## TaWMo (Fmm2), (100) surface, film 4.8 angstroms in thickness
PBE results
work function Φ: 4.0 eV

## CrPS4 (C2/m), sheet, N = 2 layers
LDA results
CBM effective mass: 1.10 mₑ